Calculated properties

1. orthorhombic Pt10HgPbSi2 [Pmmm], -1.5% equibiaxial strain in (100): PET-OMat-S (machine-learned potential) strain-induced change in total energy 4.042 meV per atom, average in-plane normal stress (+ tensile, − compressive) -2.717 GPa